Simulation summary

At the r2SCAN level, Y₂PdCuGa₄ (Amm2, orthorhombic) shows a palladium electric field gradient (V_zz) of -4.01 ×10²¹ V/m², a η of the EFG at Pd of 0.86, a magnitude of the Pd quadrupole coupling constant of 64.0 MHz, a max. NQR freq. (Pd) of 17.3 MHz, a copper electric field gradient (V_zz) of 1.48 ×10²¹ V/m² and a η of the EFG at Cu of 0.06.
According to r2SCAN, Sr₃Rh₂Zn (R-3c, rhombohedral) has a strontium electric field gradient (V_zz) of 5.74 ×10²¹ V/m², a η of the EFG at Sr of 0.18, a magnitude of the Sr quadrupole coupling constant of 42.4 MHz, a max. NQR freq. (Sr) of 7.04 MHz, a rhodium electric field gradient (V_zz) of -4.68 ×10²¹ V/m² and a η of the EFG at Rh of 0.00.
At the r2SCAN+U+rVV10 level, FrVI₃ (P6₃/mmc, hexagonal) shows a francium electric field gradient (V_zz) of 6.54 ×10²¹ V/m², a η of the EFG at Fr of 0.00, a vanadium electric field gradient (V_zz) of -0.187 ×10²¹ V/m², a η of the EFG at V of 0.03, a magnitude of the V quadrupole coupling constant of 0.235 MHz and a max. NQR freq. (V) of 0.050 MHz.
At the r2SCAN level, Zr5Co2Au2 (Cmce) shows a cobalt electric field gradient (V_zz) of 4.05 ×10²¹ V/m², a η of the EFG at Co of 0.14, a magnitude of the Co quadrupole coupling constant of 41.1 MHz and a max. NQR freq. (Co) of 8.80 MHz.
At the r2SCAN level, Mg3Pd2Zn4 (C2/m) shows a palladium electric field gradient (V_zz) of -2.10 ×10²¹ V/m², a η of the EFG at Pd of 0.76, a magnitude of the Pd quadrupole coupling constant of 33.5 MHz and a max. NQR freq. (Pd) of 9.21 MHz.
According to r2SCAN, PdCuSn₂ (P2₁/m, monoclinic) has a palladium electric field gradient (V_zz) of 3.90 ×10²¹ V/m², a η of the EFG at Pd of 0.51, a magnitude of the Pd quadrupole coupling constant of 62.3 MHz, a max. NQR freq. (Pd) of 17.9 MHz, a copper electric field gradient (V_zz) of 3.93 ×10²¹ V/m² and a η of the EFG at Cu of 0.35.
According to r2SCAN, Ti₅Sn (Cmmm, orthorhombic) has a tin electric field gradient (V_zz) of 3.04 ×10²¹ V/m² and a η of the EFG at Sn of 0.02.
According to r2SCAN, LaRuSn (C2/m, monoclinic) has a lanthanum electric field gradient (V_zz) of 14.7 ×10²¹ V/m², a η of the EFG at La of 0.32, a magnitude of the La quadrupole coupling constant of 73.1 MHz, a max. NQR freq. (La) of 15.5 MHz, a ruthenium electric field gradient (V_zz) of 16.5 ×10²¹ V/m² and a η of the EFG at Ru of 0.53.
At the r2SCAN level, CsReF₆ (R-3, rhombohedral) shows a cesium electric field gradient (V_zz) of -4.61 ×10²¹ V/m², a η of the EFG at Cs of 0.93, a magnitude of the Cs quadrupole coupling constant of 0.382 MHz, a max. NQR freq. (Cs) of 0.074 MHz, a rhenium electric field gradient (V_zz) of -32.2 ×10²¹ V/m² and a η of the EFG at Re of 0.08.
According to r2SCAN, Pd₅ZnS (P4/mmm, tetragonal) has a zinc electric field gradient (V_zz) of -0.37 ×10²¹ V/m², a η of the EFG at Zn of 0.00, a magnitude of the Zn quadrupole coupling constant of 1.08 MHz, a max. NQR freq. (Zn) of 0.325 MHz, a sulfur electric field gradient (V_zz) of -0.54 ×10²¹ V/m² and a η of the EFG at S of 0.00.
At the r2SCAN level, LaNi₂Sb₂ (P4/nmm, tetragonal) shows a lanthanum electric field gradient (V_zz) of 1.61 ×10²¹ V/m², a η of the EFG at La of 0.00, a magnitude of the La quadrupole coupling constant of 8.03 MHz and a max. NQR freq. (La) of 1.72 MHz.
At the r2SCAN level, SrMg₂InSi (I4mm, tetragonal) shows a strontium electric field gradient (V_zz) of 1.94 ×10²¹ V/m², a η of the EFG at Sr of 0.00, a magnitude of the Sr quadrupole coupling constant of 14.3 MHz, a max. NQR freq. (Sr) of 2.38 MHz, a magnesium electric field gradient (V_zz) of -0.66 ×10²¹ V/m² and a η of the EFG at Mg of 0.99.